wurtzite AlN, Y-vacancy pair (Y_{Al}–Va_{N}), charge -1, spin 1, about Cs symmetry, nucleus: Y with 4 N at 2.20 to 2.89 Å, part of the defect and with the most spin | hybrid DFT (HSE06) (remark: hardly checked against measurements for such a metal; the ground state is unsure; the orbital term is left out, and may be large; the isotropic part lacks core polarization) | isotropic ⁸⁹Y hyperfine coupling a: -11.3 MHz | axial ⁸⁹Y hyperfine coupling b (A∥ = a + 2b): -3.52 MHz
tellurobismuthite (Bi2Te3), Zn substitutional on Bi (Zn_{Bi}) | hybrid DFT (HSE06) (remark: this method missed its lab check) | highest stable charge: 0.00 e | lowest stable charge: -1 e
Ni2Si in Pnma, interstitial Ga (Ga_{i}) diffusion, c > a > b | DFT (r2SCAN) | Bader charge of Ga (at the transition state): 0.20 e | magnetic moment of Ga (at the transition state): 0 μB | relaxation volume (at the transition state): 22.3 Å³ | shortest Ga-Ni distance (at the transition state): 2.13 Å | shortest Ga-Si distance (at the transition state): 2.23 Å
cleavage of the Si–O bond by aqueous OH⁻ in the SiF3-OSiH3 cluster model of SiO2, 4 added explicit waters, c(etchant) = 1 mol/L, along the associative path | DLPNO-CCSD(T)/CBS//B3LYP-D4 plus ωB97M-V/SMD solvation (remark: this method missed its lab check; in ωB97M-V/SMD it lies below a neighboring minimum, so is no barrier from that side) | Gibbs energy of the third transition state relative to the separated reactants (2 H transfers, 25 °C): 3.8 kJ/mol | Gibbs energy of the fourth transition state relative to the separated reactants (H transfer, 25 °C): -4.0 kJ/mol
amorphous mixed oxide of indium, gallium and zinc in the atomic proportions 2:3:1, O atom (bonded to 3 Ga; 3.09 Å from the defect) at an O vacancy (charge 0; the missing O was bonded to 1 In and 2 Ga; nearest metals Ga at 1.6 Å, Ga at 1.6 Å, In at 2.3 Å, Ga at 3.5 Å and Ga at 3.8 Å) | LAK on r²SCAN geometries (remark: such values missed their lab check; a learned potential made the glass) | quadrupole coupling C_Q of ¹⁷O: 5.40 MHz
pristine Mo(110), Si atom (in SiH2; bonded to 2 H, and to 4 Mo of the surface) of reacted SiH3Cl (split into SiH2 (on Mo), H (on Mo) and Cl (on Mo)), surface coverage 0.89 nm⁻² | PBEsol ΔSCF on r²SCAN+rVV10 geometries (remark: not checked against measurements; other products may be lower) | core-level Si 2p3/2 binding-energy shift (relative to Si bonded to 3 H and Cl in gaseous SiH3Cl, after adding the adsorbate-free surface's work function): -3.97 eV
the reaction CHCHCCHCHCO* → CHCHCCHCH* + CO* on Rh(100) | harmonic transition-state theory on optB88-vdW//rev-vdW-DF2 (remark: the same calculation in rev-vdW-DF2 missed its lab check on barriers) | log10 of the forward rate constant in s⁻¹ (200 °C): 8.3 | log10 of the forward rate constant in s⁻¹ (300 °C): 9.3 | log10 of the forward rate constant in s⁻¹ (400 °C): 10.0 | log10 of the backward rate constant in s⁻¹ (300 °C, per site at unit coverages): 2.3
AlRh in Pm-3m, Cr substitutional on Rh (Cr_{Rh}) | PBEsol on r²SCAN geometries (remark: not checked against measurements) | solution energy (against bulk Cr and bulk Rh): 2.41 eV